DFT results

Task: estimate the mBEEF result for the La-Cu-Zn-Sn compound La2Cu3ZnSn4 (space group P-4m2, no. 115) ((001) biaxial strain, ε = +0.75%).
Answer: DOS within ~0.2 eV of EF 0.283 states/eV per atom

Task: estimate the DFT (r2SCAN) result for Hf3Ni4Ge4 (space group Immm).
Answer: mean atomic volume 14.6 Å^3/atom

Q: What does DFT (PBEsol) give for VHg (space group R-3m) (remark: not the ground state)?
A: The volumetric mass density is 12.37 g/cm^3, the average distance from each atom to its closest neighbor is 2.866 Å, the unit-cell edge length a is 2.893 Å, the unit-cell edge length c is 13.97 Å and the minimum distance from Hg to any other atom is 2.866 Å.

Task: estimate the AM05 result for Hf6GaN (hafnium gallium nitride) (space group R-3, no. 148).
Answer: DOS within ~0.2 eV of EF 0.775 states/eV per atom

Task: estimate the DFT (r2SCAN) result for the Ca-Au-Zn-Ga compound Ca2Au4Zn3Ga (space group P-4m2, no. 115) (under uniaxial strain of -3% in the [110] direction).
Answer: mean atomic volume 19.8 Å^3/atom

Q: What does PBEsol+SOC give for RbUO3Cl (space group P21/m) (+3% uniaxial strain along [100], other dimensions held)?
A: The E_strain is 2.806 meV/atom and the uniaxial stress (tension positive) is 1.392 GPa.

Q: What does DFT (LDA) give for FeMgIn3 (space group Pm-3m) (remark: not the ground state; doubtful)?
A: The DOS within ~0.2 eV of EF is 0.619 states/eV per atom.

Q: What does DFT (r2SCAN) give for ZnSnCl6 (zinc tin chloride) (space group R-3, no. 148) ((0001) biaxial strain, ε = +3%)?
A: The mean atomic volume is 24.0 Å^3/atom.

Q: What does BEEF-vdW give for C12H36Cl12O6S6Tc3 (space group P-1, no. 2) (pressure: 3 GPa)?
A: The mean atomic volume is 12.2 Å^3/atom.

Task: estimate the hybrid DFT (HSE06) result for Li4SnS4 (space group I-42m).
Answer: average electron effective mass 0.50 m_0

Task: estimate the HSEsol+SOC result for TaMoWReSe8 (space group Pmm2, no. 25).
Answer: DOS within ~0.4 eV of EF 0.273 states/eV per atom

Q: What does MACE-MPA-0 (machine-learned potential) give for Pb2HgZnSe4 (lead mercury zinc selenide) (space group Pmmm, no. 47) (remark: without LO-TO splitting)?
A: The highest phonon wavenumber at q = 0 (without LO–TO splitting) is 145 cm^-1.